DFT results

At the LDA on r2SCAN+rVV10 geometries level, an isolated slab with 6 metal-atom layers built from bulk P42/nmc HfO2 in the (001) orientation (indexed with a = 3.6 Å, b = 3.6 Å, c = 5.2 Å, slab cell relaxed in plane, per-area values normalized to the as-cut area, no adsorbates) (remark: not checked against measurements) shows an energy of the uncleaved crystal above the bulk monoclinic phase (space group P21/c) of 114.6 meV per cation.

According to LDA on r2SCAN+rVV10 geometries, an isolated slab with 8 metal-atom layers built from bulk P42/nmc ZrO2 in the (112) orientation (indexed with a = 3.6 Å, b = 3.6 Å, c = 5.2 Å, coverage of 3 HF per 37 Å² on each surface) (remark: not checked against measurements) has an energy of the uncleaved crystal above the bulk monoclinic phase (space group P21/c) of 54.7 meV per cation.